Computed values

formula & symmetry & system & method & remark & result \\
\hline
amorphous Ga-Zn-O with Ga:Zn = 1:1 & - & O atom (bonded to 2 Ga and 1 Zn; to 2 Ga without the defect; 3.22 Å from the defect) at an O vacancy holding two H (charge +2; as one H on metal and a hydroxyl; the missing O was bonded to 2 Ga and 1 Zn; nearest metals Ga at 1.5 Å, Zn at 2.4 Å, Ga at 2.5 Å, Zn at 3.1 Å and Zn at 3.3 Å) & DFT (r2SCAN) & such values missed their lab check; a learned potential made the glass & ¹⁷O quadrupole coupling C_Q (eQV_zz/h) 5.82 MHz; asymmetry η_Q of the quadrupole coupling tensor 0.44 \\
amorphous In-Ga-O with In:Ga = 1:1 & - & In atom (bonded to 5 O; to 6 O without the defect; 2.42 Å from the defect) at an O vacancy (charge 0; the missing O was bonded to 3 In and 1 Ga; nearest metals Ga at 1.5 Å, In at 2.0 Å, In at 2.4 Å, In at 2.5 Å and Ga at 3.5 Å) & LAK on r²SCAN geometries & such values missed their lab check, which had only other elements; a learned potential made the glass & ¹¹⁵In nuclear quadrupole coupling constant (C_Q) 190 MHz \\
C & Fd-3m, no. 227 & divacancy, charge -1, spin 1/2, about Cs symmetry, nucleus: C with 4 C at 1.54 to 1.55 Å, 5.3 Å from the atom with the most spin, mean of 2 alike & PBEsol on HSE06 geometries & may be spin-contaminated & A_iso(¹³C) -13.7 MHz; b(¹³C) (where A∥ = a + 2b) -1.95 MHz; Voronoi atomic spin population ρ -0.015 electrons \\
alpha-Al2O3 & R-3c, no. 167 & Ca atom occupying an Al lattice site next to a La atom occupying an Al lattice site, charge 0, spin 1/2, about C1 symmetry, nucleus: O with 4 Al at 1.84 to 1.98 Å, 2.74 Å from the atom with the most spin & hybrid DFT (HSE06) & - & Fermi contact hyperfine coupling a_iso of ¹⁷O -3.55 MHz; electron–nuclear dipolar coupling constant T for ¹⁷O (A∥ = A_iso + 2T) -3.70 MHz; oxygen-17 quadrupole coupling constant (QCC) 2.28 MHz; asymmetry of the EFG tensor 0.37; Voronoi atomic spin population ρ 0.019 electrons; N_s↑ − N_s↓ in the atom's PAW sphere 0.001 electrons \\
β-phase Si3N4 (0001) surface with areal densities of 6.0 NH2/nm² and 6.0 NH/nm² & - & loss peak (mostly the antisymmetric N-H stretch of hydrogen-bonded NH2 bonded to Hf and Si) in the infrared difference spectrum (after less before, reacting groups only, field normal to the surface, 20 cm-1 line width) of the step N-HfCl3* + N2H4 → N-HfCl2(NHNH2)* + HCl (earlier: HfCl4 binds at N-H and loses Cl as HCl), 1.5 nm² cell & r²SCAN+rVV10 & such values missed their lab check in r2SCAN+rVV10; the product may have lower forms & harmonic frequency 3468 1/cm \\
first transition state in the aqueous cleavage of the Zr-N bond of Zr(OH)3-NH2 (a cluster model of the oxidised surface of a nitride of Zr) by HF2⁻ & - & 3 further explicit waters, etchant at 1 mol/L, a path on which the metal first binds the new group; at this point: Zr-F forms & ωB97M-V/SMD//B3LYP-D4 & - & Wiberg bond index of the forming Zr–F bond 0.10 \\
Ru(0001), with a quarter layer of O in hcp hollows (2×2) & - & band of the C-C stretch of CH bonded to two C and Pt (mixed with the bend of CH bonded to two C and Pt; the 3rd highest in wavenumber of 4 such; one mode per cell) at the reacting site after the step Pt(MeCp)Me3 → C9H15Pt* + H* (Pt(MeCp)Me3 dissociates at a C-H bond of the ring's methyl), 1.0 nm² cell & rev-vdW-DF2 & such values missed their lab check in r2SCAN+rVV10; the product may have lower forms & harmonic frequency 1277 1/cm \\
In substituting for Ta in amorphous TaC & - & mean over sites & RPBE on r²SCAN geometries & not checked against measurements; a learned potential made the glass; other atoms move most in some hops; some hops don't start from their lowest state; only 2 sites gave a value; sites were chosen for an easy hop of the host's atom & activation barrier for a jump into an adjacent vacant Ta site 0.43 eV \\
elementary step SiH4* → SiH3* + H* on Mo(110) precovered with 2.3 cyclopentadienyl groups per nm² & - & 1.75 nm² cell & harmonic transition-state theory on rev-vdW-DF2 & this method missed its lab check on clean surfaces' barriers & log10(k_rev/s⁻¹) at 300 °C, per site at unit coverages 9.2; log10 γ (reaction probability per gas-phase collision with the surface, no blocking by the layer, 300 °C) 0.0 \\
ScAl & Pm-3m & Co migration by the vacancy mechanism, on Sc's site, paired with a vacancy of Sc & RPBE on r²SCAN geometries & - & magnetic moment of Co in the lowest-energy state 0.1 μB \\
amorphous Ga-Zn oxide (Ga:Zn = 1:5) & - & Zn atom (bonded to 4 O; 3.63 Å from the defect) at an O vacancy holding one H (charge +1; as H on metal; the missing O was bonded to 1 Ga and 2 Zn; nearest metals Ga at 1.8 Å, Zn at 1.9 Å, Zn at 2.4 Å, Zn at 3.3 Å and Zn at 3.6 Å) & DFT (r2SCAN) & not checked against measurements; a learned potential made the glass; without the cell's charged background, about 0.2 eV higher per unit of positive charge; with the core hole its sign may differ & Zn 1s XPS binding energy shift (initial-state approximation) referenced to the mean of all Zn sites in the defect-free film 0.13 eV; initial-state zinc 1s core-electron binding energy minus that of the same atom without the defect 0.15 eV \\
wurtzite ZnO & P63mc & Ru on Zn's site, net spin 1 μB at charge +3 and 0 μB at charge +2 & DFT (r2SCAN) & one charge would lose its carrier to a band; from an extrapolated curve; such values missed their lab check & Franck–Condon shift d_FC in charge state +3, from the geometry of charge state +2 0.58 eV; mean number of phonons emitted (Huang–Rhys factor) on relaxing in charge state +3 from the charge +2 geometry 16 \\
amorphous In-Zn-O with In:Zn = 5:1 & - & O atom (of a hydroxyl; neighbours Zn at 2.18 Å (which has 5 O), In at 2.27 Å (6 O), In at 2.37 Å (6 O); H at 0.970 Å; 0.97 Å from the defect) at interstitial H (charge -1; as a hydroxyl; nearest metals In at 2.4 Å, Zn at 2.5 Å, In at 2.7 Å, In at 2.9 Å and In at 2.9 Å) & HSE06 ΔSCF on r²SCAN geometries & a learned potential made the glass; it may ionize in a larger cell; metals trap two of the electrons, and in HSE06 such forms are almost never as stable as charge +1; without the cell's charged background, about 0.2 eV higher per unit of positive charge & ΔBE(O 1s) relative to the O mean in the defect-free film 1.26 eV \\
the gas-phase oxygen transfer NbHCp2 + N2O → NbH(O)Cp2 + N2 & - & - & r²SCAN-D4//ωB97X-D3(BJ) & the same calculation in ωB97M-V missed its lab check on activation energies; a far lower saddle may exist & ΔH‡(298 K) relative to separated reactants on the triplet surface -39.4 kJ/mol \\
the gas-phase dissociative electron attachment e⁻ + SeCl(OSiMe3) → SeCl⁻ + OSiMe3 & - & - & r²SCAN-D4//ωB97X-D3(BJ) & not checked against measurements & thermochemical threshold at 0 K 0.37 eV \\
Σ = 5 (210) symmetric tilt boundary about [001] in fcc copper decorated with substitutional selenium & - & one Se atom per 0.14 nm² of boundary, pulled along its normal at 0 K with the lateral lattice held, 30-site bicrystal 3.6 Å across at its narrowest with boundaries 12 Å apart & DFT (r2SCAN) & not checked against measurements; the boundary with Se gave way in part first, so it may depend much on the loading steps & ideal tensile strength change Δσ_max/σ_max(clean GB) -24.4 % \\
zinc-blende SiGe & - & Si monovacancy next to a H interstitial defect, an ordered alloy, net spin 2 μB at charge -1 and 1 μB at charge -2 & hybrid DFT (HSE06) & the spin is unsure; such values missed their lab check & PL FWHM (0 K, hole capture, initial charge -2) 0.11 eV \\
Zn-for-Si substitution near the interface of a-SiO2 capping a-InGaZnO4 (model 2) & - & 1.6 Å into the amorphous SiO2 from interface 2, at a site bonded to 4 O & HISS & one site in one model; includes a wider rearrangement of the stack; not converged with the cell's size; the same calculation in HSE06 missed its lab check & effective U for charge state -1 -0.34 eV \\
ZnSnO3 (amorphous) & - & reaction Zn-O + NH3 → Zn-NH2 + H-O of one molecule with one Zn-O bond, at one 1.92 Å bond picked for a low transition state, with the attacked Zn bonded to 4 O, and the leaving O to 2 Zn and 1 Sn at angles of 123° and 125° to the bond, with the molecule beside it, before it reacts & r²SCAN+rVV10 & a learned potential made the glass; other bonds change too & Zn(attacked)–O(leaving) distance 1.96 Å; r(Zn_attacked–N_molecule) 2.83 Å; d(N_molecule–H_transferred) 1.03 Å; internuclear distance r from the migrating H to the leaving-group O 1.66 Å \\
CH2OH adsorbed on Rh(111) precovered with 3.0 PF3 per nm² & - & 1.01 nm² cell & r²SCAN+rVV10//rev-vdW-DF2 & the same calculation in rev-vdW-DF2 missed its lab check on clean surfaces; the slab's lower magnetic state isn't used & formation energy referenced to gas-phase CH4, H2O and H2 0.76 eV; weakening of adsorption relative to the clean surface (positive if weaker) -0.11 eV \\
entrance-channel complex of the gas-phase CuCl + GeH4 → CuH + GeH3Cl exchange reaction & - & singlet & ωB97X-D3(BJ) & - & distance between the Ge and Cl atoms that become bonded in the reaction 4.47 Å; Mayer bond order (MBO) of the Ge–Cl bond created during the reaction 0.03 \\
MgO & - & B atom occupying a Mg lattice site, net spin 0 μB at charge +1 and 1 μB at charge 0 & HISS & such values missed their lab check & E_abs for electron photoemission to the conduction band from q = 0 (vertical) 3.60 eV; photon energy of vertical emission on hole capture at charge 0, if radiative 4.21 eV \\
a-HfO2/ML-WSe2 & - & O atom (bonded to 2 Hf at 1.95 to 1.99 Å with an angle of 108°; 4.0 Å from the defect's centre; 0.8 Å into the amorphous HfO2 from the interface) at a Se vacancy with added 2 H (charge -1; spin moment 1 μB; 2.0 Å into the monolayer WSe2 from the interface) in a stack & r²SCAN ΔSCF on HSE06+D3(BJ) geometries & atoms' shifts narrowly missed their lab check; one small model of the interface; the mean of any spin-split line & O 1s chemical shift from the average binding energy in the bulk-like region of the amorphous HfO2 in the absence of the defect -0.66 eV \\
reaction Ir(EtCp)(cod)* + O* → Ir(EtCp)* + cyclo[CH(O)CH2CH2CHCHCH2CH2CH]* on Ir(111) precovered with 5.0 O per nm² & - & 1.61 nm² cell, cod: 1,5-cyclooctadiene & RPBE//rev-vdW-DF2 & the clean surface's value is doubtful; DFT didn't follow the whole path; the clean surface's cell may differ in width; it binds differently on the clean surface & coverage-induced shift of the transition-state energy from its clean-surface value, both relative to the gas phase 1.85 eV \\